Simulation summary

Calculations on substitutional Ta (Ta_Si) in diamond cubic Si (Fd-3m, cubic) with HSE yield a nearest-neighbour Ta–Si distance, charge state +1 of 2.46 Å, a magnitude of the Ta displacement from its lattice site for defect charge +1 of 0.82 Å, a nearest-neighbour Ta–Si distance, charge state 0 of 2.48 Å, a magnitude of the Ta displacement from its lattice site for defect charge 0 of 0.18 Å, a nearest-neighbour Ta–Si distance, charge state -1 of 2.46 Å and a magnitude of the Ta displacement from its lattice site for defect charge -1 of 0.07 Å.